Mg on Ga's site at the Ga core of the 30° Shockley partial in GaSb (F-43m) (Burgers vector 1/6⟨112⟩, line along ⟨110⟩, glide plane (111), core structure: glide set, with its core atoms paired along the line, one defect per 17.3 Å of line) was studied in r2SCAN, where its shortest interatomic distance from Mg in the bulk crystal (charge state -1) equals 2.74 Å and its Löwdin charge of Mg in the bulk, charge state -1 equals 1.35 e.
Mg interstitial in a-ZrO2 (charge state q = +2, lowest-energy site per supercell, averaged over supercells) was studied in r2SCAN (remark: this method missed its lab check; a learned potential made the glass), where its shortest Mg–X distance (X = any atom) equals 1.99 Å.